DFT results

According to HSE06 ΔSCF on r2SCAN geometries, a Zn atom (with a share of the trapped electrons; neighbours O at 2.03, 2.05 and 2.09 Å; nearest metal In at 2.57 Å; 2.01 Å from the defect) at an O vacancy holding one H (charge -1; as H on metal; the missing O was bonded to 3 In and 1 Zn; nearest metals In at 1.7 Å, Zn at 2.0 Å, In at 2.5 Å, In at 2.7 Å and In at 2.8 Å) in amorphous InGaZnO4 of low density (5.53 g/cm³) (remark: not checked against measurements; a learned potential made the glass; it may ionize in a larger cell; metals trap two of the electrons, and in HSE06 such forms are almost never as stable as charge +1; without the cell's charged background, about 0.2 eV higher per unit of positive charge) has an E_B(Zn 2p) − ⟨E_B(Zn 2p, defect-free film)⟩ of 0.03 eV.